[PBEsol] hexagonal CuHfZn (P6̄2m): computed VBM–CBM gap = 0.0 eV